{"formula": "NiRuCuAl", "sg": "#216", "xc": "PBEsol", "mean density of states in a window of roughly ±0.2 eV centred on EF [states/eV per atom]": 1.184, "average vF [10⁵ m/s]": 1.919, "spin polarisation of the electronic states near the Fermi level [%]": -57.59, "max. atomic spin moment ms [μ_B]": 0.537}
{"formula": "Ni2Cu3Al2", "sg": "R3m", "case": "-3% biaxial strain in the (0001) plane, other dimensions held", "xc": "PBEsol", "mean density of states in a window of roughly ±0.2 eV centred on EF [states/eV per atom]": 0.470, "ΔE vs. the undeformed cell [meV atom⁻¹]": 29.11}
{"formula": "CoAl", "sg": "#221", "case": "fixed RuAl cell", "xc": "LDA (VWN)", "mean density of states in a window of roughly ±0.2 eV centred on EF [states/eV per atom]": 0.594, "average vF [10⁵ m/s]": 2.742, "max. atomic spin moment ms [μ_B]": 0.000}
{"formula": "ordered Ta0.5Nb0.5C", "sg": "#166", "xc": "PBEsol", "mean density of states in a window of roughly ±0.2 eV centred on EF [states/eV per atom]": 0.346, "average vF [10⁵ m/s]": 7.337}
{"formula": "CoMnAs2", "sg": "#31", "case": "at p = 16 GPa", "xc": "LDA", "mean density of states in a window of roughly ±0.2 eV centred on EF [states/eV per atom]": 0.778, "spin polarisation of the electronic states near the Fermi level [%]": -42.79, "max. atomic spin moment ms [μ_B]": 0.803}
{"formula": "YAgGe", "sg": "#189", "xc": "LDA", "remark": "doubtful: the k-mesh, or the interpolation on it, may be too coarse", "mean density of states in a window of roughly ±0.2 eV centred on EF [states/eV per atom]": 0.143}
{"formula": "CdCuO2", "sg": "#123", "xc": "r²SCAN", "mean density of states in a window of roughly ±0.2 eV centred on EF [states/eV per atom]": 0.180, "average vF [10⁵ m/s]": 6.498}
{"formula": "BaTi2HfO6", "sg": "#123", "case": "at p = 16 GPa", "xc": "PBEsol", "mean density of states in a window of roughly ±0.2 eV centred on EF [states/eV per atom]": 0.423}
{"formula": "ScTaAl2", "sg": "Pmn21", "case": "-1% biaxial strain in the (001) plane", "xc": "PBEsol", "mean density of states in a window of roughly ±0.2 eV centred on EF [states/eV per atom]": 0.644, "ΔE vs. the undeformed cell [meV atom⁻¹]": 2.027, "half-trace of the in-plane stress tensor (compression negative) [GPa]": -1.677}
{"formula": "RbO", "sg": "#216", "xc": "LDA", "mean density of states in a window of roughly ±0.2 eV centred on EF [states/eV per atom]": 3.776, "average vF [10⁵ m/s]": 0.906, "structural energy difference relative to the P-62m form [meV atom⁻¹]": 832.5}
{"formula": "Cu3PSb", "sg": "#187", "case": "at p = 5 GPa", "xc": "revPBE+D3(BJ)", "mean density of states in a window of roughly ±0.2 eV centred on EF [states/eV per atom]": 0.647}
{"formula": "Ag3CuAu2Sn2", "sg": "#6", "xc": "vdW-DF-cx", "mean density of states in a window of roughly ±0.2 eV centred on EF [states/eV per atom]": 0.269}
{"formula": "CoCu2Al", "sg": "#123", "case": "fixed RuCu2Al cell", "xc": "PBE", "mean density of states in a window of roughly ±0.2 eV centred on EF [states/eV per atom]": 0.963, "average vF [10⁵ m/s]": 2.542, "spin polarisation of the electronic states near the Fermi level [%]": -61.69, "max. atomic spin moment ms [μ_B]": 1.426}
{"formula": "GeTiN2", "sg": "#166", "case": "fixed SnTiN2 cell", "xc": "PBE", "remark": "doubtful", "mean density of states in a window of roughly ±0.2 eV centred on EF [states/eV per atom]": 0.104}
{"formula": "A15 Mo3Ga", "case": "at p = 4.5 GPa", "xc": "PBEsol", "mean density of states in a window of roughly ±0.2 eV centred on EF [states/eV per atom]": 0.434}
{"formula": "ZnGa2", "sg": "#225", "xc": "rev-vdW-DF2", "mean density of states in a window of roughly ±0.2 eV centred on EF [states/eV per atom]": 0.346, "average vF [10⁵ m/s]": 13.43}
{"formula": "ordered SnSe1.5Te0.5", "sg": "#156", "xc": "vdW-DF-cx", "mean density of states in a window of roughly ±0.2 eV centred on EF [states/eV per atom]": 0.520}
{"formula": "Hf2ZrMoN4", "sg": "#156", "case": "+2.4% uniaxial strain parallel to [11-20]", "xc": "PBE", "mean density of states in a window of roughly ±0.2 eV centred on EF [states/eV per atom]": 0.363}
{"formula": "ZrAgTeSe", "sg": "R3m", "case": "at 4 GPa", "xc": "PBEsol", "mean density of states in a window of roughly ±0.2 eV centred on EF [states/eV per atom]": 0.574, "average vF [10⁵ m/s]": 4.246}
{"formula": "fluorite-type CoSi2", "sg": "Fm-3m", "case": "+1% biaxial strain in the (001) plane", "xc": "revPBE", "mean density of states in a window of roughly ±0.2 eV centred on EF [states/eV per atom]": 0.357, "average vF [10⁵ m/s]": 7.250, "ΔE vs. the undeformed cell [meV atom⁻¹]": 1.626, "half-trace of the in-plane stress tensor (compression negative) [GPa]": 2.030}
{"formula": "ordered TiSi0.5Ge1.5", "sg": "#5", "case": "uniaxially strained by +1% along [001], zero transverse strain", "xc": "PBEsol", "mean density of states in a window of roughly ±0.2 eV centred on EF [states/eV per atom]": 0.375}
{"formula": "LaVO3", "sg": "#221", "case": "fixed NdVO3 cell", "xc": "TPSS", "mean density of states in a window of roughly ±0.2 eV centred on EF [states/eV per atom]": 0.661}
{"formula": "LuCoMnO4", "sg": "R3m", "case": "-3% biaxial strain in the (0001) plane", "xc": "WC", "mean density of states in a window of roughly ±0.2 eV centred on EF [states/eV per atom]": 0.292, "spin polarisation of the electronic states near the Fermi level [%]": -77.72, "max. atomic spin moment ms [μ_B]": 3.558}
{"formula": "Cu3Au-type Pt3Zn", "case": "uniaxially strained by +3% along [001], zero transverse strain", "xc": "AM05", "mean density of states in a window of roughly ±0.2 eV centred on EF [states/eV per atom]": 0.945}